Simulation summary

We ran PBEsol on the band of the O-H stretch of hydrogen-bonded OH bonded to Si (the higher in wavenumber of 2 such; 2 modes per cell) at the reacting site before the step O-H* + HfCl4 → O-HfCl3* + HCl on α-quartz SiO2(0001) slab with geminal silanols at 9.7 per nm² (computational cell 1.4 nm² in area) (remark: not checked against measurements) and found that its IR intensity per cell with the field normal to the surface is 0.0 km/mol.